Simulation summary

Q: What does hybrid DFT (HSE06) give for a silicon dangling bond (three oxygen neighbors) with added chlorine near the interface between SiO$_2$ and the polar faces of 4H-SiC (4.6 Å deep in amorphous SiO$_2$ measured from interface 1, SiO$_2$ on the (0001) Si face of 4H-SiC) (remark: one site in one model)?
A: The total spin magnetization in charge state 0 is 0.00 μB, the shortest bond length of the Cl atom, to Si, charge state 0 is 2.014 angstrom and the IAO-based partial atomic charge on Cl at total charge 0 is -0.27 e.

Q: What does hybrid DFT (HSE06) give for a Ga vacancy with added H near the interface of amorphous Al2O3 on amorphous InGaZnO4 (2.2 Å into the amorphous InGaZnO4 from interface 1) (remark: one site in one model; the passivant doesn't stay bonded at the defect)?
A: The total spin magnetization in charge state +4 is 0.00 μB, the shortest bond length of the H atom, to O, charge state +4 is 0.979 angstrom and the IAO-based partial atomic charge on H at total charge +4 is 0.39 e.

Task: estimate the hybrid DFT (HSE06) result for H interstitial near the Si(110) interface with SiO$_2$ (0.0 Å into the Si from interface 2, bonded to 1 O at charge +1, bonded to 1 Si at charge -1) (remark: one site in one model; its depth differs with its charge).
Answer: total spin magnetization in charge state +1 0.00 μB, shortest bond length of the H atom, to O, charge state +1 0.973 angstrom and IAO-based partial atomic charge on H at total charge +1 0.44 e

Task: estimate the hybrid DFT (HSE06) result for an O vacancy with added 2 H near the interface of amorphous SiO$_2$ on amorphous InGaZnO$_4$ (model 2) (at a depth of 1.3 Å in amorphous InGaZnO$_4$ from interface 2) (remark: one site in one model; the passivant doesn't stay bonded at the defect).
Answer: total spin magnetization in charge state +4 0.00 μB